When a random distribution of Sn on the Ir sublattice of cubic iridium (Ir) [Fm-3m, No. 225] (defect-to-lattice-site ratio 12.0:100) is calculated with PBEsol, the typical nearest-neighbor distance d(Sn–Sn) is 2.98 Å, the typical d<sub>NN</sub>(Sn→Ir) is 2.70 Å and the typical nearest-neighbor distance d(Ir–Ir) is 2.67 Å.
We ran PBEsol on a random distribution of Sn on the W sublattice of cubic tungsten (W) [Im-3m, No. 229] (defect-to-lattice-site ratio 6.0:100) and found that its typical nearest-neighbor distance d(Sn–Sn) is 3.30 Å, its typical d<sub>NN</sub>(Sn→W) is 2.76 Å and its typical nearest-neighbor distance d(W–W) is 2.68 Å.